DFT results

We ran r2SCAN molecular dynamics on the recoil ejection of H from the surface of H-terminated Si(111) with an additional 1.7 H per nm² (T = 0 K, cell area A = 1.15 nm², E_recoil = 3.591 eV, outward and ⊥ surface, outermost H bound to 1 surface Si, single trajectory) and found that its magnetic moment within the H's atomic spheres (at 2.18 fs) is 0.00 μB, its magnetic moment within the H's atomic spheres (at 5.09 fs) is 0.00 μB, its magnetic moment within the H's atomic spheres (at 9.58 fs) is 0.32 μB and its magnetic moment within the H's atomic spheres (at 14.97 fs) is 0.36 μB.